Computed values

compound & symmetry & functional & result \\
\hline
PtRhF6 & No. 2 & DFT (r2SCAN) & band-gap shift per unit pressure 0.6 meV/GPa; theoretical band gap volume deformation potential -0.03 eV; theoretical direct band gap deformation potential ∂E_g,dir/∂ln V -0.66 eV; volume dependence of the magnetic moment, ∂ln m/∂ln V 0.27; bulk modulus of elasticity 55.4 GPa \\
PdS2Cl6 & No. 2 & r2SCAN+rVV10 & energy spacing of the two uppermost valence bands 0.35 eV \\